Calculations on cubic barium tantalum oxide BaTaO3 (space group Pm-3m) (metal: Al) with r2SCAN yield a reduction limit against Al of 0.39 V and a capacity for Al of the first step of reduction of 110 mAh/g.